Sc₃Zr, (0001)-oriented film, about 8 Å thick / DFT-r2SCAN / calculated energy band gap 0.00 eV
α-titanium, (101̄1) slab, 15.4 Å film / HISS / calculated energy band gap 0.00 eV [expt.: bulk Ti (P63/mmc): band gap = 0 eV (a metal, no gap)]
MnNiS2O8 [P-3m1] / HSEsol / calculated energy band gap 4.75 eV
monoclinic ordered Na₀.₂₅Li₀.₇₅HSe [#3] / DFT-HSE06 / calculated energy band gap 3.83 eV
ZrNiSi [P4/nmm], (001) surface, 19.0 Å film / WC / calculated energy band gap 0.00 eV
orthorhombic FeRuZn₆ [#63] / PBEsol+DMFT (remark: not the ground state) / calculated energy band gap 0.00 eV
triclinic SnPtTa₄Te₁₂ [#2] / vdW-DF-C09 / calculated energy band gap 0.00 eV
orthorhombic FeIrB [#43] / PBEsol+DMFT / calculated energy band gap 0.00 eV
Po2S3O [Pn-3m] / rSCAN / calculated energy band gap 0.00 eV
CsCaHCl2 [P4/mmm] / HISS / calculated energy band gap 5.28 eV
hexagonal Zr₃Mn₃Ge₂Si [#189], (101̄0) slab, 5.7 Å film / PBEsol+DMFT / calculated energy band gap 0.00 eV
tetragonal La₉Ga₄ [#87], (1 0 1) slab, 9.3 Å film / HSE12s / calculated energy band gap 0.00 eV
zirconium disulfide, (001)-oriented film, about 13 Å thick / TASK / calculated energy band gap 1.15 eV
monoclinic PbSn₅S₆ [#12] / DFT-PBEsol / calculated energy band gap 0.00 eV
rhombohedral RuCoNi₂ [#166], (112̄0) slab, 3.8 Å film / DFT-PBEsol / calculated energy band gap 0.00 eV
monoclinic HgP₂ [#8], (112̄0) slab, 6.7 Å film / HISS+SOC (remark: doubtful: so small a gap may close between the k-points) / calculated energy band gap 0.04 eV
laurionite-type HPbOI, (0 1 0) slab, 10.4 Å film / sX-LDA / calculated energy band gap 3.33 eV
tetragonal LaIrGeN [#129], (1 0 0) slab, 10.1 Å film / DFT-HSE06 / calculated energy band gap 0.00 eV
MgBe2Te3 [Cc], (010) surface, 18.9 Å film / DFT-HSE06 / calculated energy band gap 2.73 eV
monoclinic MgHgZnTe₃ [#8], (0 1 0) slab, 6.7 Å film / DFT-PBEsol / calculated energy band gap 1.60 eV
trigonal InAl₂NAs₂ [#156] / DFT-HSE06 / calculated energy band gap 0.00 eV
orthorhombic Ni₃Cu [#44] / DFT-HSE06 / calculated energy band gap 0.00 eV
tetragonal Y₂Pd₅Si₂ [#123] / MS-PBEl / calculated energy band gap 0.00 eV
orthorhombic Y₂Cu₂O₂SeS [#74] / DFT-HSE06 / calculated energy band gap 2.53 eV